First-principles data

non-crystalline In–Ga–Zn oxide with [In]:[Ga]:[Zn] = 3:2:1, Ga atom (neighbours O at 1.88, 1.88 and 1.92 Å; H at 1.66 Å; nearest metal In at 2.96 Å; 1.66 Å from the defect) at an O vacancy holding one H (charge 0; as H on metal; the missing O was bonded to 2 In, 1 Ga and 1 Zn; nearest metals Ga at 1.9 Å, In at 2.4 Å, Zn at 2.5 Å, In at 2.6 Å and In at 3.6 Å)
functional: LAK on r2SCAN geometries
remark: a learned potential made the glass; it may ionize in a larger cell; this form is never the stable one in HSE06
s-like net spin within the atom's PAW radius: -0.006 electrons
p-orbital spin population in the atom's PAW sphere: 0.010 electrons
l = 2 spin population in the atom's PAW augmentation sphere: 0.015 electrons

rutile germania, pair made of an O-site vacancy and a N-for-O substitution, most stable configuration of each charge state
functional: DFT-HSE06
remark: the supercell may bias an open shell's anisotropy; not checked against measurements
dE_f/dε_∥ ((001) biaxial strain, tension positive, charge state +2, E_F = E_VBM): -65 meV/%
strain derivative of the defect formation energy under uniaxial tension along [100], charge state +2, Fermi level at the VBM: -18 meV/%

non-crystalline In–Ga–Zn oxide with [In]:[Ga]:[Zn] = 5:1:6, In atom (neighbours O at 2.08, 2.09, 2.18, 2.21 and 2.46 Å; nearest metal Zn at 2.99 Å; 2.4 Å from the defect) at an O vacancy (charge +1; the missing O was bonded to 4 In; nearest metals In at 1.7 Å, In at 2.2 Å, In at 2.3 Å, In at 2.4 Å and Zn at 3.7 Å)
functional: DFT-r2SCAN
remark: a learned potential made the glass; it may ionize in a larger cell; this form is never the stable one in HSE06
s-like net spin within the atom's PAW radius: 0.015 electrons
p-orbital spin population in the atom's PAW sphere: 0.002 electrons
l = 2 spin population in the atom's PAW augmentation sphere: 0.004 electrons

O segregated at the Σ9 (221)[11̄0] symmetric tilt grain boundary in bcc Mo, one impurity atom per 0.89 nm²
functional: RPBE
remark: the same calculation in r2SCAN missed its lab check
segregation energy from interstitial solution in bulk molybdenum to the energetically most favourable site (negative if bound): -2.60 eV

zirconium monosilicide (ZrSi) [Cmcm, No. 63], Zr-rich by 0.2 at.%
functional: RPBE + transition-state theory with r2SCAN vibrations
remark: the same calculation in r2SCAN missed its lab check on diffusion in compounds; a lower path may exist
activation energy for net-transport (non-tracer) diffusion of whole formula units along the b axis at 300 °C: 5.05 eV
common logarithm of the b-axis net-transport diffusivity (not the tracer value) of whole formula units in cm²/s at 100 °C: -69.0
common logarithm of the b-axis net-transport diffusivity (not the tracer value) of whole formula units in cm²/s at 300 °C: -45.1
common logarithm of the b-axis net-transport diffusivity (not the tracer value) of whole formula units in cm²/s at 400 °C: -38.5

near-interface regular Hf–O bond, a-HfO₂ on a-SiO₂, 2.1 Å into the amorphous HfO2 from interface 1, total charge 0, reaction: among the atoms of Hf-O + H2O, a step that breaks Hf-O, Hf-O, Hf-O and O-H and forms Hf-O, Hf-O, Hf-O, Hf-O, Hf-O and O-H
functional: r2SCAN + harmonic transition-state theory
remark: one path at one site in one model; a more direct path may be much lower; only H's modes are counted; no tunnelling; not checked against measurements
k_H/k_D for the forward reaction at 125 °C: 3.9
k_H/k_D for the forward reaction at 400 °C: 2.4
reverse-rate isotope ratio, H over D, at T = 125 °C: 3.8
reverse-rate isotope ratio, H over D, at T = 400 °C: 2.4

Cu native-oxide surrogate, Cu₂O(100) with 5.6 bridging OH per square nanometer, reaction O-H* + Hf(NMe2)4 → O-Hf(NMe2)3* + HNMe2 (Hf(NMe2)4 = tetrakis(dimethylamido)hafnium) at a full inhibitor layer of 3-hexyne (bound by hexyne + H* → C6H11*; 2.8 per nm²), less one molecule per cell,, 1.43 nm² slab cell, gas phase at 10 Pa
functional: transition-state theory on r2SCAN+rVV10
remark: not checked against measurements; with estimated vibrations
log10 of the net rate per site in s⁻¹ at 150 °C, ignoring competing reactions: -3.6
log10 of the net rate per site in s⁻¹ at 250 °C, ignoring competing reactions: -4.2
log10 of the net rate per site in s⁻¹ at 350 °C, ignoring competing reactions: -4.6

monolayer H-terminated Si(111) (one H per top Si atom) after uptake of a further 10.4 H atoms per nm², removal of one surface atom as SiH4(g), surface unit cell of 1.15 nm²
functional: r2SCAN+rVV10
remark: not checked against measurements; a rebuilt layer, which a real surface needn't reach; an upper bound
removal energy of the most easily removed site found, with surface species providing any ligands: 4.05 eV

gas-phase OH elimination from Cu(OH)⁺ leaving bare Cu⁺
functional: ωB97M-V//ωB97X-D3(BJ)
remark: not checked against measurements
dissociation energy D_0: 1.63 eV

indium(III) phosphide (InP), Pb-for-In substitution
functional: DD-RSH-CAM
remark: a lower state may be missing; a further charge may be stable; this method missed its lab check
maximum stable charge state: 1 e
q_min (lowest stable charge state): 0.00 e

amorphous HfO2 with 6.7 OH per nm², reaction AsH3 → AsH2* + H* (with the H going to the surface's O), 1.19 nm² cell
functional: r2SCAN+rVV10
remark: one patch of a glass that a learned potential made; other bonds change too
Bader charge on the reacting Hf atom in the transition state: 2.67 e
Bader charge on the reacting O atom in the transition state: -1.26 e
Bader charge on the reacting As atom in the transition state: 0.14 e
Bader charge on the reacting H atom in the transition state: 0.33 e

SiO2 on the polar faces of 4H-SiC, C atom (bonded to 1 C at 1.30 Å and 2 Si at 1.83 Å; bonded to the added C; 6.1 Å into the 4H-SiC from the interface at the C face (000-1) of 4H-SiC) at interstitial C (charge +1; spin moment 1 μB; 5.3 Å into the 4H-SiC from the interface at the C face (000-1) of 4H-SiC) in a stack
functional: PBEsol ΔSCF on HSE06 geometries
remark: atoms' shifts narrowly missed their lab check; one small model of the interface; the mean of any spin-split line; includes a move of the unpaired electrons, which photoemission may not show
ΔE_B(C 1s) relative to the same atom in the defect-free system: 0.80 eV

atomic Al adsorbed on Al/Ni-terminated NiAl(110) precovered with 12.8 Al per nm², 0.94 nm² surface supercell
functional: optB88-vdW//rev-vdW-DF2
remark: the same calculation in rev-vdW-DF2 missed its lab check on clean surfaces
formation energy relative to the Al bulk phase: 0.24 eV
change in adsorption energy relative to the clean surface (positive = weaker binding): 0.12 eV

InGaZnO₄ (amorphous, low density, 4.75 g/cm³), O atom (bonded to 3 In; 3.65 Å from the defect) at an O vacancy (charge +2; the missing O was bonded to 3 In; nearest metals In at 2.4 Å, In at 2.6 Å, In at 2.9 Å, Zn at 3.1 Å and In at 4.0 Å)
functional: DFT-r2SCAN
remark: not checked against measurements; a learned potential made the glass; without the cell's charged background, about 0.2 eV higher per unit of positive charge; with the core hole its sign may differ
initial-state ΔBE(O 1s) vs. the O mean in the defect-free film: 0.24 eV
ΔE_B(O 1s, initial state) with respect to the same site in the defect-free cell: 0.31 eV

gaseous trimethoxyborane (B(OMe)3), B atom (bonded to 3 O), single molecule in vacuum
functional: RPBE ΔSCF on r2SCAN+rVV10 geometries
B 1s ionization potential (IP, relative to vacuum, aligned to one experimental line): 197.85 eV
E_B(B 1s) − E_B(B 1s of B bonded to 3 Cl in gas-phase BCl₃): -2.13 eV

gas-phase dissociative ionization e⁻ + MoCp(OMe)2 → MoCp(OMe) + OCH3⁺ (rearranged) + 2 e⁻
functional: r2SCAN-D4//ωB97X-D3(BJ)
remark: not checked against measurements
thermodynamic threshold energy at 0 K: 10.63 eV

gas-phase reaction TaBr5 + NH3 → TaBr4(NH2) + HBr
functional: PBE0-D3(BJ)
remark: not checked against measurements; the barrier from the reactants' complex may be much higher
one-step activation enthalpy at 298 K relative to the separated reactants: 24.4 kJ/mol
entropy of activation at 298 K and 1 bar (elementary step, from separated reactants): -149 J/(mol K)

niobium trialuminide (NbAl₃) [I4/mmm, No. 139], (101) surface plane, outer planes as cut: Nb/Al/Al/Al at depths of 0.0/0.9/1.8/2.6 Å, axes: 3.8 × 3.8 × 8.6 Å
functional: RPBE//rev-vdW-DF2
remark: not checked against measurements
vacuum work function: 3.1 eV

Nb₃Rh [Pm3̄n, No. 223], relaxed using the r2SCAN functional
functional: PBEsol + Boltzmann transport with a constant relaxation time
remark: the same calculation in r2SCAN missed its lab check on Hall coefficients for a constant mean free path
weak-field ordinary Hall coefficient at 295 K: -0.098 ×10⁻¹⁰ m³/C

gaseous NbBr
functional: ωB97M-V//PBE0-D3(BJ)
ground-state multiplicity: 5

baddeleyite (zirconium dioxide), pair made of a C-for-O substitution and an Al-for-Zr substitution, charge +3, at a 3-fold site of O, C1 symmetry, local vibrational mode: the 2nd highest of 3, mainly a stretch of O-C
functional: HSE06 at r2SCAN's lattice
remark: its lab check passed, but had no case like this
ω_harm: 1343 cm-1

GaH⁻ formation by electron attachment to gas-phase GaHBr with loss of a neutral bromine atom
functional: CCSD(T)//ωB97X-D3(BJ)
remark: not checked against measurements
thermodynamic threshold energy at 0 K: 2.16 eV

surface step SiIOC(CH₃)(CHC(CH₃)(O))* → SiOC(CH₃)(CHC(CH₃)(O))* + I* on the Ni/Si-terminated NiSi(111) surface
functional: harmonic transition-state theory on rev-vdW-DF2
remark: this method missed its lab check on barriers; the surface itself rearranges
log₁₀(k_−1/s⁻¹), reverse step, per site with θ = 1 for each reacting adsorbate, T = 300 °C: 4.8

gaseous AuMe2(PMe3), name: dimethyl(trimethylphosphine)gold
functional: PBE0-D3(BJ)//ωB97X-D3(BJ)
remark: not checked against measurements
IP_vert: 6.19 eV
IE_ad: 5.77 eV
EA_v: 0.38 eV
adiabatic EA (anion relaxes to weakly associated fragments): 1.83 eV
negative-ion vertical detachment energy (ion made up of loosely held fragments): 3.50 eV